orthorhombic Cu$_{4}$Mn$_{3}$FeIn$_{8}$O$_{20}$ [No. 25]; DFT (r2SCAN); calculated band gap E$_{g}$: 0.67 eV